Computed values

Task: estimate the rMS-RPBEl result for a (010)-oriented surface of NbPdSi (Pnma, no. 62) (t_film = 3.7 Å).
Answer: work function 4.2 eV

Task: estimate the HSEsol result for a (10-10)-oriented surface of YbMgSn (P-62m, no. 189) (t_film = 13.0 Å).
Answer: work function 3.2 eV

Q: What does DFT (PBEsol) give for a (100)-oriented surface of TiAl3N4 (I4/mmm, no. 139) (t_film = 6.2 Å)?
A: The work function is 2.3 eV.

Q: What does vdW-DF2 give for a (110)-oriented surface of La5Ag3 (P4/mmm, no. 123) (t_film = 5.3 Å)?
A: The work function is 2.3 eV.

Q: What does DFT (PBEsol) give for a (010) thin film of Ta3Al (ca. 10 Å thick, in the ordered crystal's own setting, outermost Al sites occupied by In)?
A: The work function is 4.7 eV.

Task: estimate the DFT-LDA result for a (101)-oriented surface of Cr3B2 (P4/mbm, no. 127) (t_film = 8.9 Å).
Answer: work function 4.5 eV

Q: What does DFT (r2SCAN) give for a (10-10)-oriented surface of Pt3Sn (P63/mmc, no. 194) (t_film = 9.8 Å)?
A: The work function is 4.7 eV.

Task: estimate the r²SCAN+rVV10 result for a (100)-oriented surface of Y2ZnSn (P21/m, no. 11) (t_film = 11.2 Å).
Answer: work function 3.9 eV

Q: What does DFT (r2SCAN) give for a (11-20)-oriented surface of Pd2Te3 (R-3m, no. 166) (t_film = 8.1 Å)?
A: The work function is 4.7 eV.

Q: What does DFT (PBEsol) give for the (100) surface of Au2Zn2In (P4/mbm) (7.8 Å film)?
A: The work function is 4.6 eV.

Task: estimate the BLYP result for a (110)-oriented surface of Y5Ir4Ni (P4/mmm, no. 123) (t_film = 7.1 Å).
Answer: work function 2.9 eV

Q: What does DFT (r2SCAN) give for the (110) surface of Hf5In3 (P4/mmm) (4.3 Å film)?
A: The work function is 4.1 eV.

Task: estimate the DFT (PBEsol) result for a (10-10)-oriented surface of HfCrP (P-62m, no. 189) (t_film = 5.7 Å).
Answer: work function 4.0 eV

Q: What does BEEF-vdW give for a (110)-oriented surface of Ir4CoAl5 (P4/mmm, no. 123) (t_film = 8.4 Å)?
A: The work function is 5.2 eV.

Task: estimate the HSE12s result for a (110)-oriented surface of Mg4ZrAg5 (P4/mmm, no. 123) (t_film = 8.9 Å).
Answer: work function 3.9 eV

Task: estimate the vdW-DF-cx result for a (101) thin film of Ti3Mo2Zn (approx. thickness: 9 Å, orientation: {310} (parent cubic basis), substitution: Nb for outermost Ti).
Answer: work function 3.2 eV